Simulation summary

* Mg$_{3}$Co$_{7}$B$_{2}$ (space group R$\bar{3}$m): DFT-r2SCAN mean Bader basin volume (Mg) 5.7 Å³, mean Bader basin volume (Co) 15.4 Å³, mean Bader basin volume (B) 8.9 Å³
* Na2CO3·10H2O (space group Cc): r2SCAN+rVV10 mean Bader basin volume (Na) 8.5 Å³, mean Bader basin volume (H) 1.8 Å³, mean Bader basin volume (C) 3.2 Å³, mean Bader basin volume (O) 18.6 Å³
* C16H14S2 (space group P-1): r2SCAN+rVV10 mean Bader basin volume (C) 9.0 Å³, mean Bader basin volume (H) 6.5 Å³, mean Bader basin volume (S) 25.9 Å³
* Hf$_{2}$Co$_{3}$Si$_{5}$ (space group Cmc2$_{1}$): DFT-r2SCAN mean Bader basin volume (Hf) 12.5 Å³, mean Bader basin volume (Co) 13.5 Å³, mean Bader basin volume (Si) 13.5 Å³
* Na2BaTiO4 (space group I-42m): DFT-r2SCAN mean Bader basin volume (Na) 8.5 Å³, mean Bader basin volume (Ba) 25.1 Å³, mean Bader basin volume (Ti) 8.3 Å³, mean Bader basin volume (O) 17.7 Å³
* C$_{22}$H$_{14}$O$_{3}$ (space group Cc): r2SCAN+rVV10 mean Bader basin volume (C) 10.7 Å³, mean Bader basin volume (H) 6.4 Å³, mean Bader basin volume (O) 14.9 Å³
* Ba$_{3}$MgIn (space group Cmcm): DFT-r2SCAN mean Bader basin volume (Ba) 40.3 Å³, mean Bader basin volume (Mg) 46.5 Å³, mean Bader basin volume (In) 57.6 Å³
* C22H36N2O8S2 (space group P-1): r2SCAN+rVV10 mean Bader basin volume (C) 9.8 Å³, mean Bader basin volume (H) 5.9 Å³, mean Bader basin volume (O) 16.4 Å³, mean Bader basin volume (N) 12.9 Å³, mean Bader basin volume (S) 5.2 Å³